r2SCAN+D3(BJ) run on Hf2SnSSe5 (P3m1), -1% biaxial strain in the (0001) plane finished: reciprocal of the direction-averaged inverse hole effective mass = 0.297 mₑ, energy difference ΔE with respect to the unstrained lattice = 2.517 meV atom⁻¹, mean biaxial stress (tension positive) = -1.572 GPa
rev-vdW-DF2 run on AuPSe2 (Pm) (remark: without LO-TO splitting) finished: highest-frequency Γ mode without LO–TO splitting = 428 cm-1
LDA run on Br₄Si (I4̄3m), at p = 0.5 GPa finished: electron band mass = 1.12 mₑ
PBEsol+DMFT run on Y5Mo2O12 (C2/m), +1.5% uniaxial strain along [100] finished: largest local d moment surviving at long times in the paramagnet = 0.336 μB, largest instantaneous d-electron local moment = 1.571 μB
PBEsol+DMFT run on AlTiZn (P6₃/mmc), -2% uniaxial deformation along [11̄00] finished: calculated band gap E_g = 0.00 eV
LDA run on 1T-PdSe₂ (P3̄m1), -2.4% uniaxial deformation along [0001] finished: calculated band gap E_g = 0.00 eV [lab value: unstrained PdSe2 (Pbca): band gap 0.4 eV (thermal gap)]
r2SCAN+rVV10 run on ilmenite-type GeMnO₃ (R3̄), (0001)-plane biaxial strain: -1.5% finished: net magnetization = 0.00 μB per atom
r2SCAN+SOC run on CoNi₂Pt₃Si₃ (Imm2), +1.5% uniaxial deformation along [001] finished: electronic DOS in a window of about ±0.2 eV centered on the Fermi energy = 0.647 states/eV per atom